Li2HfAl9 [P4/mmm, No. 123] was studied in r2SCAN meta-GGA, where its states at the Fermi level equals 0.29 per eV per atom. CaMgBi2 [I4/mmm, No. 139] was studied in r2SCAN+rVV10, where its width of hyperbolic range equals 1.20 eV and its mean interband ε2 from 800 to 2500 nm equals 4.9. VMnNi6 [P4/mmm, No. 123] was studied in r2SCAN meta-GGA, where its permittivity at 633 nm (ε1) equals -9.7 and its permittivity at 633 nm (ε2) equals 43. Within r2SCAN meta-GGA, Sc8CAs3S3 [R-3m, No. 166] is found to have a field gradient Vzz (S) of -1.06 ×10²¹ V/m², a field gradient's asymmetry (S) of 0.15, a quadrupole coupling size (S) of 1.78 MHz and a highest NQR line (S) of 0.893 MHz.